O(2×2)/Ru(0001) surface with hcp-site O at 1/4 ML coverage, C atom (bonded to 3 H and C; 2.8 Å above the adsorbate-free surface's top heavy atom; one of 2 alike) of intact adsorbed Mo(NtBu)2(NMe2)2, coverage 0.57 per nm² / PBEsol ΔSCF on r²SCAN+rVV10 geometries (remark: not checked against measurements) / core-level C 1s binding-energy shift (relative to C bonded to 3 H and C in gaseous Mo(NtBu)2(NMe2)2, after adding the adsorbate-free surface's work function): -0.13 eV
hydroxylated m-HfO₂(-111) with terminal and bridging OH coverages of 2.3 and 2.3 nm⁻², C atom (bonded to 3 H and C; one of 6 alike) of intact adsorbed 2,2,6,6-tetramethyl-3,5-heptanedione (enol), coverage 0.57 per nm² / PBEsol ΔSCF on r²SCAN+rVV10 geometries (remark: not checked against measurements; at best metastable, as a reacted form is lower) / core-level C 1s binding-energy shift (relative to C bonded to 3 H and C in gaseous Hthd, a mean over 6 such atoms): -0.31 eV